DFT results

Within rev-vdW-DF2, Al in place of one W atom 4.4 Å below the W(110) surface is found to have a Δz of Al from the topmost clean-surface atoms (positive outward) of -4.45 angstrom, an off-centre displacement of the aluminum atom of 0.03 angstrom, a distance from the aluminum atom to its nearest tungsten neighbor of 2.75 angstrom, a Bader charge on Al of 1.40 e and a max. host atom displacement of 0.05 angstrom.